Simulation summary

r2SCAN+rVV10 run on initially bare 4H-SiC(11-20), after adsorbing 7.5 HF per nm², 1.07 nm² cell (remark: from a provisional projection) finished: mean H-C ICOHP (added H bonded to 1 C) = -8.05 eV, mean H-C bond order ICOBI (added H bonded to 1 C) = 0.88